Calculated properties

| Crystal | System | Functional | Vacuum level offset between the modified and unmodified surfaces (modified minus unmodified), referenced to the bulk-like region of the slab [eV] |
|---|---|---|---|
| hydroxylated anatase TiO2(001) with 4.7 singly coordinated OH per nm², after adsorbing 1.6 HCl per nm² | 1.28 nm² supercell | r²SCAN+rVV10 | -0.15 |